Co2Rh5Ir3 (No. 12) by r2SCAN meta-GGA → field gradient Vzz (Co) -2.64 ×10²¹ V/m², field gradient's asymmetry (Co) 0.27, quadrupole coupling size (Co) 26.8 MHz, highest NQR line (Co) 5.70 MHz
ScRu3Ga4 (Pmma) by r2SCAN meta-GGA → field gradient Vzz (Sc) 2.03 ×10²¹ V/m², field gradient's asymmetry (Sc) 0.65, quadrupole coupling size (Sc) 10.8 MHz, highest NQR line (Sc) 2.21 MHz
Ra2YPuO6 (No. 225) by r²SCAN+U → field gradient Vzz (Ra) 0.005 ×10²¹ V/m², field gradient's asymmetry (Ra) 0.00, field gradient Vzz (Y) 0.00 ×10²¹ V/m², field gradient Vzz (O) 1.12 ×10²¹ V/m², field gradient's asymmetry (O) 0.00, quadrupole coupling size (O) 0.696 MHz
BaIn2ZrF8 (No. 10) by r2SCAN meta-GGA → field gradient Vzz (Ba) 5.88 ×10²¹ V/m², field gradient's asymmetry (Ba) 0.73, quadrupole coupling size (Ba) 33.6 MHz, highest NQR line (Ba) 18.2 MHz, field gradient Vzz (In) 6.26 ×10²¹ V/m², field gradient's asymmetry (In) 0.23
C17H13N3O2S (No. 2) by r²SCAN+rVV10 → field gradient Vzz (S) -21.3 ×10²¹ V/m², field gradient's asymmetry (S) 0.87, quadrupole coupling size (S) 35.7 MHz, highest NQR line (S) 20.0 MHz
Y6AsP2S3 (C2/m) by r2SCAN meta-GGA → field gradient Vzz (As) 1.40 ×10²¹ V/m², field gradient's asymmetry (As) 0.25, quadrupole coupling size (As) 10.5 MHz, highest NQR line (As) 5.30 MHz, field gradient Vzz (P) 0.62 ×10²¹ V/m², field gradient's asymmetry (P) 0.07
Zr2Zn2Al (No. 127) by r2SCAN meta-GGA → field gradient Vzz (Zr) -8.79 ×10²¹ V/m², field gradient's asymmetry (Zr) 0.41, quadrupole coupling size (Zr) 37.4 MHz, highest NQR line (Zr) 10.9 MHz, field gradient Vzz (Zn) -4.70 ×10²¹ V/m², field gradient's asymmetry (Zn) 0.78
LaZn (No. 51) by r2SCAN meta-GGA → field gradient Vzz (La) 2.12 ×10²¹ V/m², field gradient's asymmetry (La) 0.86, quadrupole coupling size (La) 10.6 MHz, highest NQR line (La) 2.09 MHz, field gradient Vzz (Zn) 0.51 ×10²¹ V/m², field gradient's asymmetry (Zn) 0.75